According to r2SCAN, C trapped at a vacancy of Ta in TaB2 [P6/mmm] (remark: not checked against measurements; the real crystal is probably full of vacancies, unlike this ideal one) has a common logarithm of the vacancy content per matrix atom that puts half of the C in C–vacancy complexes at 100 °C of -14.4, a common logarithm of the vacancy content per matrix atom that puts half of the C in C–vacancy complexes at 400 °C of -8.5 and a common logarithm of the vacancy content per matrix atom that puts half of the C in C–vacancy complexes at 800 °C of -5.7.
At the r2SCAN level, Ag on Hf's site in HfO2 [P42/nmc] (remark: the spin is unsure) shows a μ_Ag in the PAW sphere at defect charge state q = -4 of 0.01 μB.
At the RPBE level, Pd transport along the Σ11 (113)/[1-10] symmetric tilt grain boundary in face-centred cubic Rh (remark: the same calculation in r2SCAN missed its lab check) shows a relative energy of substitutional Pd, referenced to the most stable Pd state there of 0.00 eV and an energy of the Pd_Rh–V_Rh pair relative to the most stable Pd state there of 1.31 eV.
According to PBEsol on HSE06 geometries, the Hf_Al-V_Al complex in α-aluminum oxide [R-3c] (charge -1, spin 1/2, about C1 symmetry, nucleus: Al with 6 O at 1.83 to 1.96 Å, 1.87 Å from the atom with the most spin) has an e²qQ/h of ²⁷Al of -2.03 MHz and an integrated spin magnetization in the atom's Voronoi volume of -0.004 electrons.
At the HSE06 level, H_O in a-InTiO (In:Ti = 5:1) (mean of the values at the individual sites) (remark: a learned potential made the glass; not checked against measurements; the RPA puts such levels lower in energy; single trapped electrons weren't searched, and may be lower in hybrids; some of its traps are shallow in r2SCAN, and may ionise in a larger cell; leaves out sites that trap nothing; at some sites another trap is over 1 eV lower) shows a (+/−) defect level below the bottom of the conduction band of -0.76 eV and an Ec − E(+1/-1), both charge states taken after any downhill hop of -0.84 eV.
At the TASK level, a normal Si–Si bond carrying an added S atom close to the Si(001)/SiO2 interface (in the amorphous SiO2, 0.2 Å away from interface 2) (remark: one site in one model; one charge is only metastable; includes a wider rearrangement of the stack; the same calculation in HSE06 missed its lab check) shows an ε(+2/+1) − E_VBM, Si of -0.45 eV, an ε(+2/0) − E_VBM, Si of -0.79 eV and an ε(+1/0) − E_VBM, Si of -1.14 eV.
At the r²SCAN+rVV10 level, a 2-atom In cluster on clean TiSi2(001) in the C54 structure (energetically best mounded or standing shape) (remark: the thin slab distorts; the surface is metastable, as it has a lower form) shows a min. d(In–In), intracluster of 2.85 angstrom, a min. distance to a surface silicon atom of 2.64 angstrom, a net Bader charge of the cluster of -0.04 e, a net Hirshfeld spin moment of the cluster of 0.0 μB and a binding energy of the cluster to the surface, relative to the free cluster in the same frozen geometry (positive if bound) of 2.41 eV.
According to PBE0-D3(BJ)//ωB97X-D3(BJ), the complex of Ru(C2H5)Cl3 with Al(C2H5)2Cl formed when RuCl4 and Al(C2H5)3 exchange ligands in the gas phase (S = 0) (remark: not checked against measurements; a ground state's spin is unsure) has an enthalpy relative to the separated reactants at 298 K of -256.4 kJ/mol.
According to r²SCAN+rVV10, the reaction Ge-Se + NH3 → Ge-NH2 + H-Se of one molecule with one Ge-Se bond in GeSe in non-crystalline form (average of 3 typical bonds) (remark: barely checked against measurements; a learned potential made the glass; probably about 0.2 eV too low, to judge by coupled cluster on molecules; many such bonds gave no path; at some sites the attacked bond doesn't fully break; a higher saddle may lie on the way; at some sites a higher saddle may lie on the way) has a ΔE‡ (relative to the separated gas molecule and glass) of 1.68 eV.
At the r²SCAN with half a core hole level, an O atom (neighbours Ga at 1.85 Å (which has 4 O), Ga at 1.87 Å (4 O), In at 2.19 Å (6 O)) in a-In-Ga-O (cation ratio In:Ga = 1:5) (quenched sample no. 5, free of defects, convolved with a 1 eV broadening function, energies calibrated on the observed peak of ZnO) (remark: not checked against measurements; a learned potential made the glass) shows a peak absorption cross section at the oxygen K edge (1st peak out of 4) of 1.01 Mb, an absolute height of the 2nd of 4 peaks in the oxygen K-edge absorption spectrum of 1.19 Mb, a photoabsorption cross-section σ at the 3rd of 4 O K-edge peaks of 1.16 Mb and a maximum cross-section of the 4th of 4 peaks in the O K-edge absorption spectrum of 0.37 Mb.
According to HSE06-D3(BJ)//r²SCAN+rVV10, the etch reaction CdF2(s) + 2 HCOOH(g) → Cd(HCOO)2(g) + 2 HF(g) of bulk CdF2 crystal [Fm-3m] (remark: only r2SCAN+rVV10 has a lab check's verdict) has a ΔE_overall per atom removed of 2.14 eV.
According to ωB97M-V/C-PCM//B3LYP-D4, neutral Ta–O bond hydrolysis in TaO(OH)2–OTaO(OH)2 (Ta2O5 cluster model) in water (1 extra explicit H2O, pure water, hydrolysis) (remark: this method missed its lab check; the change with temperature is unreliable; rough, as its top isn't a saddle; the metal has fewer neighbors than in many solids, so may react far more easily than its film; the metal may hold too few waters; ωB97M-V's barriers on metals are below measured ones; forms with a further bridge, which can be much lower, were left out) has a common logarithm of the transition-state theory (TST) rate per bond per second in pure water at 80 °C of -0.8 and a common logarithm of the transition-state theory (TST) rate per bond per second in pure water at 160 °C of 1.5.
According to DD-r²SCAN, a F_C center in 3C-silicon carbide (net magnetization 0 μB (q = +3), 1 μB (q = +2)) (remark: such values missed their lab check) has a free-to-bound emission linewidth at 0 K (electron capture in charge state +3) of 0.28 eV and a 0 K emission peak width (FWHM) for capture of a VBM hole by the +2 charge state of 0.32 eV.
According to B3LYP-D4/C-PCM, the second transition state in the aqueous oxidation of the Ge-Si bond of GeH(OH)2-SiH3 (a cluster model of SiGe) by H2O2 with NH3 (3 further explicit waters, etchant at 1 mol/L, its parts already together, multistep oxidation; at this point: Ge-O forms, Ge-Si breaks, O-O breaks and 2 H transfers) has a Ge–Si_LG distance (LG: leaving group) of 2.742 angstrom, a magnitude of the imaginary wavenumber of 278 cm⁻¹, a Ge···O distance for the bond being formed of 2.614 angstrom and an angle θ between the incipient bond and the bond to the leaving group (LG) of 38 °.
At the r²SCAN with a full core hole level, an O atom (neighbours In at 2.07 Å (which has 5 O), In at 2.10 Å (6 O), In at 2.20 Å (6 O)) in a-In-Zn-O (cation ratio In:Zn = 5:1) (no defects, quench no. 2, restructured to lower energy, spectral broadening 1 eV, energy calibration based on the experimental peak position of ZnO) (remark: such values missed their lab check; a learned potential made the glass) shows an E_onset (O K-edge, σ = 0.25 Mb) of 531.11 eV, a spectral centroid Ec of the oxygen K-edge absorption in the range 528 to 548 eV of 538.21 eV, an O K-edge XAS peak position (1st of 4 peaks) of 533.3 eV, an absorption peak position E_peak at the O K edge (peak 2 of 4) of 535.7 eV, an O K-edge absorption peak energy (3rd of 4 peaks) of 537.8 eV and an energy position of peak 4 of 4 in the O K-edge X-ray absorption near-edge structure of 547.1 eV.
According to B3LYP-D4/C-PCM with no outer waters, aqueous [Zr(C4H2O4)(OH)2(H2O)2] (distorted octahedral, singlet, ligand bound by 2 carboxyl O; ligand, in any protonation state: maleate) has a shortest distance from Zr to a coordinated carboxyl O atom of 2.070 angstrom, a length of the longest zirconium–carboxyl oxygen bond of 2.144 angstrom, a shortest Zr–O(hydroxo) bond distance of 1.970 angstrom, a longest Zr–O(hydroxide) bond length of 1.976 angstrom, a shortest zirconium–water bond length of 2.277 angstrom and a longest Zr–water bond distance of 2.349 angstrom.
According to r2SCAN, an In atom (bonded to 6 O; 2.67 Å from the defect) at interstitial H (charge -1; as a hydroxyl; nearest metals Ga at 2.5 Å, In at 2.7 Å, In at 2.9 Å, In at 2.9 Å and In at 3.0 Å) in amorphous In-Ga-Zn oxide (In:Ga:Zn = 3:2:1) (remark: not checked against measurements; a learned potential made the glass; it may ionize in a larger cell; metals trap two of the electrons, and in HSE06 such forms are almost never as stable as charge +1; includes a lasting rearrangement of the glass; without the cell's charged background, about 0.2 eV higher per unit of positive charge; with the core hole its sign may differ) has a ΔEB(In 1s, initial state) with respect to the pristine-film In average of -0.17 eV and an initial-state chemical shift of the In 1s XPS binding energy from the same atom's defect-free value of 0.12 eV.
At the PBEsol level, the band of the bend of NH bonded to Hf and Si (one mode per cell) at the reacting site after the step N-H* + Hf(NMe2)4 → N-Hf(NMe2)3* + HNMe2 on β-Si3N4(10-10) surface terminated with 4.5 NH2 and 4.5 NH per nm² (cell area 1.3 nm²) (remark: not checked against measurements; the product may have lower forms; rough, from few k-points) shows a total in-plane IR intensity per cell (both components added) of 100 km/mol.
At the PBEsol level, a 6-atom Mg cluster on bare GaAs(110) (lowest form found, unreacted with the surface) (remark: the same calculation in r2SCAN+rVV10 missed its lab check; the flat form isn't level) shows an Eb/n relative to isolated adatoms (positive = attractive) of 0.06 eV, a reaction energy for cluster(N) → cluster(N−1) + isolated adatom, all adsorbed of 0.01 eV, a formation energy per atom with respect to bulk metal of 0.13 eV, a per-atom atomization energy of the supported cluster, to free atoms and the bare surface of 1.59 eV and a reaction energy for dissociation into adsorbed fragments of 3 and 3 atoms of 0.29 eV.
According to r²SCAN+rVV10, a neutral Bi atom on Si's site in H-terminated Si(001)-(2×1) under −3.0% biaxial strain (2.22 nm² supercell) (remark: the dopant has lost some of that site's bonds) has a change in the cell's outward dipole (with Bi in the top atomic layer, from the slab with Bi in the ninth atomic layer) of 0.12 e Å.
At the DD-r²SCAN + one-dimensional multiphonon theory with HSE06 coupling level, the Zn_Al-V_N complex in wurtzite aluminum nitride [P63mc] (net magnetization 0 μB (q = +2), 1 μB (q = +1)) (remark: such values missed their lab check badly, and real capture can be far faster) shows a direct multiphonon hole capture cross-section at 300 K, charge state +1 of 1.9e-19 cm².
At the HSE06 ΔSCF on r²SCAN+rVV10 geometries level, a surface Zr atom (bonded to 7 O, and to F of the adsorbate; 1.5 Å below the adsorbate-free surface's top heavy atom) beside intact adsorbed HF on hydroxylated monoclinic ZrO2(-111) surface (4.5 bridging OH/nm²) (coverage 0.75 × 10¹⁴ cm⁻²) (remark: its lab check passed, but had no case like this; its calibration, in a metal, may not carry over; at best metastable, as a reacted form is lower; less sure for a transition metal in a compound) shows a binding energy Eb of the zirconium 3d5/2 level with respect to the vacuum level of the surface without adsorbates (calibrated to one measured line) of 186.52 eV.
At the PW6B95-D3(BJ)//ωB97X-D3(BJ) level, an intermediate of the gas-phase protolysis Ru(CH2CHCH2)2(cod) + HCl → Ru(CH2CHCH2)(cod)Cl + CH3CHCH2 (singlet, whose only reacting bonds are the old Ru-C and the new H-C; cod: 1,5-cyclooctadiene) (remark: not checked against measurements) shows an enthalpy relative to the separated reactants at 298 K of 58.9 kJ/mol.
At the G0W0@ωB97X-D3(BJ)//ωB97X-D3(BJ) level, gaseous Rh(OMe) (name: methoxorhodium) (remark: not checked against measurements) shows an IE of occupied level 1, numbered from the top with degenerate levels merged of 7.9 eV, an IE of occupied level 2, numbered from the top with degenerate levels merged of 8.0 eV, an IE of occupied level 3, numbered from the top with degenerate levels merged of 8.3 eV, an IE of occupied level 4, numbered from the top with degenerate levels merged of 8.6 eV, an IE of occupied level 5, numbered from the top with degenerate levels merged of 9.1 eV and an IE of occupied level 6, numbered from the top with degenerate levels merged of 9.5 eV.
At the r²SCAN ΔSCF on r²SCAN+rVV10 geometries level, a Cl atom (in Cl3Ti; bonded to Ti; Cl-Ti 2.17 Å) of the adsorbed product of the step TiCl4 → TiCl3* + Cl* on p(2×2) asymmetric-dimer reconstruction of clean Ge(100) (coverage 0.78 × 10¹⁴ cm⁻²) (remark: not checked against measurements; the product may have lower forms; less sure, as electrons probably drifted into a level that the hole pulls down) shows a Cl 2p3/2 binding energy shift relative to Cl bonded to Ti in gas-phase TiCl4 of -2.56 eV and a final-state contribution to the Cl 2p3/2 core-level shift relative to Cl bonded to Ti in gas-phase TiCl4 of -2.06 eV.
According to PBEsol on HSE06 geometries, an O vacancy with added N (charge +4; spin moment 1 μB; 0.3 Å into the amorphous In2O3 from the interface; nearest its centre are N at 0.0 Å, O at 1.3 Å and O at 1.4 Å) in a stack of all-amorphous HfO2-on-In2O3 stack (remark: atoms' shifts narrowly missed their lab check; one small model of the interface; includes a wider rearrangement of the stack; atoms move off their sites) has a defect-induced ΔEB(O 1s) (initial state, averaged over 2 atoms 2.8 Å from the defect center, higher of 2 distinct values there) of 0.85 eV, an initial-state O 1s binding energy shift due to the defect, for a single atom 3.0 Å from the defect centre of 0.25 eV, an initial-state Hf 4f binding energy shift due to the defect, for a single atom 3.1 Å from the defect centre of 0.61 eV, a change in In 3d binding energy on introducing the defect (initial-state model, single atom, lower in value of 2 kinds of site 3.1 Å from the defect centre) of 0.30 eV, a defect-induced initial-state In 3d binding-energy shift for one atom 3.1 Å from the defect center (higher-valued of 2 site types at that distance) of 0.86 eV and an initial-state O 1s binding energy shift due to the defect, for a single atom 3.4 Å from the defect centre of 0.43 eV.
At the r2SCAN level, the polar Pca2₁ phase of ZrO2 with 3.12 cat.% Mg and 6.25 cat.% Ta (zero external stress, single Zr29Ta2MgO64 SQS cell, lowest-lying free (unconstrained) switching path found, 32-f.u. cell) (remark: not checked against measurements) shows a switching barrier Eb of 32.6 meV per formula unit.
According to r²SCAN with a full core hole, an O atom (neighbours Zn at 1.96 Å (which has 4 O), In at 2.17 Å (5 O), In at 2.18 Å (6 O), In at 2.27 Å (5 O)) in amorphous InGaZnO4 with a low mass density of 4.75 g cm⁻³ (quenched sample no. 8, free of defects, convolved with a 1 eV broadening function, energies calibrated on the observed peak of ZnO) (remark: not checked against measurements; a learned potential made the glass) has a peak absorption cross section at the oxygen K edge (1st peak out of 3) of 1.04 Mb, an absolute height of the 2nd of 3 peaks in the oxygen K-edge absorption spectrum of 0.77 Mb and a photoabsorption cross-section σ at the 3rd of 3 O K-edge peaks of 0.82 Mb.
At the HSE06 on r²SCAN geometries level, an O atom (bonded to 1 In and 2 Zn at 1.89 to 2.13 Å) in non-crystalline In–Ga–Zn oxide with [In]:[Ga]:[Zn] = 1:1:2 (quenched structure 8, no defects) (remark: such values missed their lab check; a learned potential made the glass) shows a ¹⁷O quadrupole coupling C_Q (eQV_zz/h) of -2.95 MHz.
According to r²SCAN+rVV10, one H2O molecule in ZrSiO4 in non-crystalline form (at one cell's bottleneck, in a ring of 1 Zr, 6 Si and 7 O atoms, centred 1.88 Å from the nearest atom of the undisturbed glass, closest contact H to O 1.92 Å) (remark: a learned potential made the glass; for the intact gas, which may also react with the glass; a lower path may be missing) has a hop length d over the migration barrier of 1.9 angstrom, a max net atomic shift over the hop (glass atoms only) of 0.5 angstrom, an energy barrier for that single jump from its higher-energy side at coarser settings of 0.04 eV and an energy barrier for that single jump from its lower-energy side at coarser settings of 0.76 eV.
According to harmonic transition-state theory on rev-vdW-DF2, *SiFCH3 → *SiCH3 + *F on the Co/Si-terminated CoSi2(110) facet (remark: this method missed its lab check on barriers) has a log10 of the forward rate coefficient in s⁻¹ at 200 °C of 6.1, a log10 of the forward rate coefficient in s⁻¹ at 300 °C of 7.3, a log10 of the forward rate coefficient in s⁻¹ at 400 °C of 8.0 and a log10 of the reverse rate coefficient in s⁻¹ per surface site at 300 °C, for unit coverages of the reacting species of 5.1.
According to ωB97M-V/C-PCM//B3LYP-D4, F⁻-induced Ge-Ge bond breaking in GeH2(GeH3)-GeH3 (a germanium cluster model) in water (no additional explicit H2O molecules, 1 mol/L etchant, direct route without an adduct) (remark: this method missed its lab check; rough, as its top isn't a saddle; with so few waters the barrier may be far off; ωB97M-V's barriers for Ge and SiGe are far above those from measured etch rates) has a ΔG‡ at 25 °C (maximum rise in G from the reactants or any prior minimum) of 61.6 kJ/mol and a log10 of the per-bond transition state theory rate in s⁻¹ at 25 °C in 1 M etchant of 2.0.